First-principles data

According to DFT-HSE06, a monoclinic AlGa2InO6(001) slab in C2/c, #15 (10.4 Å film) has a γ_surf of 1.38 J/m2.